## alpha-quartz SiO₂, interstitial Cu atom paired with a S substitutional on O, charge 0, spin 1/2, about C1 symmetry, nucleus: Cu with 2 O at 2.15 to 2.22 Å, 1 S at 2.22 Å and 1 Si at 2.26 Å, part of the defect and with the most spin
HSE06 results
remark: not checked against measurements; this charge is never the stable one
nuclear quadrupole coupling constant e²qQ/h of ⁶³Cu: -23.1 MHz
η: 0.42